Computed values

At the r2SCAN+rVV10 level, the reaction In(CH3)3(g) → In(CH3)2* + CH3* (dissociative adsorption) at the two atoms of one dimer (bare Ge and bare Ge) on otherwise H-covered Ge(001)-2×1 (2.56 nm² cell) shows a ZPE correction to the adsorption energy of the unreacted adsorbed state of 0.03 eV and a ZPE(product) − ZPE(separated reactants) of 0.08 eV.